Simulation summary

crystal	symmetry	case	functional	remark	result
VTi2S4Se2	-	2D sheet, same cell size and shape as Hf2VS4Se2	DFT-PBE	-	DOS near E_F (about ±0.2 eV) 0.516 states/eV per atom; DOS spin polarization near E_F 88.81 %; largest local magnetic moment (spin contribution) 1.118 μB
ZrVS2Se2	-	2D sheet	DFT-PBEsol	doubtful	WF 5.42 eV
NiCrAs	P-62m, No. 189	-	DFT (LDA)	doubtful: it includes the strain energy of another functional's geometry	formation enthalpy -0.10 eV/atom
AlMo3	Immm, No. 71	shear strain of +3% between the [010] and [001] directions	EAM (force field)	-	elastic strain energy 3.445 meV per atom; tangential stress 2.268 GPa